{"formula": "Ti2MnTe6", "sg": "P-3m1", "case": "neutral manganese interstitial, 36-site supercell, all Δμ = 0 relative to the elemental phases", "xc": "SevenNet-0 (machine-learned potential)", "remark": "doubtful: it includes the strain energy of another functional's geometry", "formation energy [eV]": 0.29}
{"formula": "HgGaTeI", "case": "neutral Ga-on-Te antisite in a sheet, 36-atom cell", "xc": "HLE16", "remark": "doubtful", "electron work function [eV]": 5.97}
{"formula": "AlB2PAs2", "sg": "Imm2", "xc": "GGA-PBEsol", "electron effective mass m* [m_0]": 0.34}
{"formula": "BaCoTe2O8", "sg": "C2/m", "case": "(100) surface, 12.7 Å film", "xc": "HSE", "theoretical E_gap [eV]": 2.01}
{"formula": "(11-20)-oriented YAlCO surface", "sg": "P63mc", "case": "5.1 Å thick", "xc": "BEEF-vdW", "theoretical Eg^dir [eV]": 0.714}
{"formula": "Li2Pb2S3", "sg": "C2/m", "xc": "LAK", "remark": "doubtful: it includes the strain energy of another functional's geometry", "ΔHf [eV/atom]": -1.08}
{"formula": "ordered Mg6ZnIn1.5Ga0.5", "sg": "P-6", "xc": "HSE", "ΔHf [eV/atom]": -0.10}
{"formula": "(101)-oriented HgGa2Po4 surface", "sg": "I-42m", "case": "16.5 Å thick", "xc": "GGA-PBEsol", "ionization potential (IP) [eV]": 4.58}
{"formula": "IrB", "sg": "P63/mmc", "xc": "r²SCAN", "N(E) within ~0.4 eV of EF [states/eV per atom]": 0.138}
{"formula": "CuAl7", "sg": "P1", "case": "neutral Al vacancy (next to 8 Al and 4 Cu), 32-atom cell", "xc": "GGA-PBEsol", "N(E) within ~0.4 eV of EF [states/eV per atom]": 0.360}
{"formula": "(11-20)-oriented FeCoPt surface", "sg": "P-6m2", "case": "4.1 Å thick", "xc": "AM05", "theoretical E_gap [eV]": 0.00}
{"formula": "PoSbBr", "sg": "P3m1", "case": "free-standing 2D crystal, layer count 1", "xc": "rVV10", "ΔHf [eV/atom]": -0.31}
{"formula": "CsH4AlO2F4", "sg": "C2/c", "case": "neutral aluminum interstitial, 24-site supercell, all Δμ = 0 relative to the elemental phases", "xc": "MS1", "remark": "doubtful: it includes the strain energy of another functional's geometry", "formation energy [eV]": 1.61}
{"formula": "Ba5Bi2P", "sg": "P-1", "case": "neutral bismuth monovacancy, 32-atom supercell", "xc": "rev-vdW-DF2", "N(E) within ~0.4 eV of EF [states/eV per atom]": 0.667}
{"formula": "Mg4La2PdAu", "sg": "Amm2", "case": "platinum-for-gold substitution, substitution level 1/4", "xc": "r²SCAN", "lattice parameter a [Å]": 8.301, "unit-cell edge length b [Å]": 4.416, "length of lattice vector c [Å]": 10.52, "⟨dNN⟩ (dopant site, 9-fold coordination) [Å]": 2.891, "change in cell volume per atom [%]": -0.638}
{"formula": "PtNiSi", "sg": "P4/nmm", "case": "indium-for-silicon substitution, substitution level 1/8", "xc": "r2SCAN+SOC", "substitutional energy [eV]": 1.60}
{"formula": "BaRu2BP", "sg": "I4mm", "case": "neutral boron interstitial, 25-site supercell, all Δμ = 0 relative to the elemental phases", "xc": "GGA-PBEsol", "formation energy [eV]": 1.85}
{"formula": "Ti3TaIn2C2", "sg": "P3m1", "xc": "vdW-DF3-opt1", "remark": "doubtful: it includes the strain energy of another functional's geometry", "ΔHf [eV/atom]": -0.71}
{"formula": "BeHg3Te4", "sg": "I-42m", "xc": "PET-OMAD-S (machine-learned potential)", "volume per atom [Å^3/atom]": 30.8}
{"formula": "Ga5AlAsSb5", "sg": "P3m1", "case": "In substituting for Ga (site 2 of 5), 1 in 15", "xc": "r²SCAN", "lattice parameter a [Å]": 4.296, "length of lattice vector c [Å]": 21.25, "⟨dNN⟩ (dopant site, 4-fold coordination) [Å]": 2.786, "change in cell volume per atom [%]": 1.158}
{"formula": "InSb3SeSTe4", "sg": "Pm", "xc": "HSE06+D3", "average nearest-neighbor distance around S (CN = 3) [Å]": 2.658, "average nearest-neighbor distance around Se (CN = 3) [Å]": 2.757}
{"formula": "ordered MoS0.5SeTe0.5", "case": "antimony-for-selenium substitution (site 2 of 2) in a sheet, substitution level 1/12", "xc": "HSE", "theoretical largest gap near EF [eV]": 1.447, "theoretical energy gap between occupied and unoccupied states [eV]": 0.000}
{"formula": "MoReSe4", "sg": "Pmmn", "case": "sheet, 1 layer", "xc": "r2SCAN+D3(BJ)", "mean distance to the closest neighbouring atom [Å]": 2.506, "vertical height h between the lowest and highest atoms [Å]": 3.538, "lattice parameter a [Å]": 3.233, "unit-cell edge length b [Å]": 5.765}
{"formula": "(11-20)-oriented ordered Mg0.4Zn0.6S0.2Te0.8 surface", "sg": "R3m", "case": "6.4 Å thick", "xc": "HSEsol", "ionization potential (IP) [eV]": 5.89}